RbLi(NO3)2 in R-3, rhombohedral by DFT (r2SCAN) -> compression modulus 24 GPa
La2FeS4 in P21/m by r2SCAN+rVV10 -> calculated energy gap 0.29 eV